Simulation summary

Within GGA-PBEsol, the (100) surface plane of IrCo2Pt [I-4m2, no. 119] (3.7 Å thick) is found to have a work function φ of 5.20 eV.
The (100) surface of Cu2Zn [I4/mmm] (5.3 Å film) was studied in GGA-PBEsol, where its work function φ equals 4.42 eV.
A (010) surface slab of iron tetraboride (approx. thickness 8 Å, Ga instead of the outermost B) was studied in GGA-PBEsol, where its work function φ equals 4.63 eV.
Within SCAN, a two-dimensional (2D) nanosheet of hafnium ditelluride [P-3m1, no. 164] (3 layers thick) is found to have a work function φ of 4.85 eV.
Ta substituting for Mo in a sheet of MoSe2 (under +0.5% of biaxial strain in its plane, 1 in 12) was studied in GGA-PBEsol, where its work function φ equals 5.43 eV.
The (10-10) surface plane of CdZrN2 [R-3m, no. 166] (5.7 Å thick) was studied in GGA-PBE, where its work function φ equals 3.73 eV.
The (10-10) surface of α-MnTe [P63/mmc] (3.7 Å film) was studied in DFT-LDA (remark: not the ground state), where its work function φ equals 4.75 eV. In the lab, MnTe (P63/mmc) shows a work function of 5.14 eV (film, UPS).
Within GGA-PBEsol, the (0001) surface of LiAg2 [P-3m1] (6.8 Å film) is found to have a work function φ of 4.30 eV.
The (100) surface plane of MnFeGe2 [P2_1, no. 4] (4.6 Å thick) was studied in GGA-PBEsol, where its work function φ equals 4.65 eV.
The (11-20) surface plane of Zr2CN [R-3m, no. 166] (4.9 Å thick) was studied in r²SCAN, where its work function φ equals 3.22 eV.
Within GGA-PBEsol, the (010) surface of InGaS2Te [Imm2] (11.2 Å film) (remark: doubtful: the cell's symmetry or starting geometry may have kept it from a lower structure) is found to have a work function φ of 5.37 eV.
Within r²SCAN, the (100) surface of Cr3B4 [Immm] (4.3 Å film) (remark: doubtful) is found to have a work function φ of 4.83 eV. Experimentally, Cr3B4 (Immm) has a work function of 3.14 eV (298 K).
The (110) surface of half-Heusler TaFeSb [F-43m] (18.9 Å film) was studied in WC (remark: doubtful), where its work function φ equals 4.05 eV.
Within vdW-DF-C09, a (111) film of LiAu3 (about 9 Å thick, with Pd for the outermost Au) is found to have a work function φ of 4.61 eV.
Within DFT-LDA, the (100) surface plane of epsilon-Au3In (4.7 Å thick) is found to have a work function φ of 5.02 eV.
A (001) surface slab of manganese monoxide (approx. thickness 11 Å, Cu instead of the outermost Mn) was studied in GGA-PBEsol, where its work function φ equals 4.62 eV.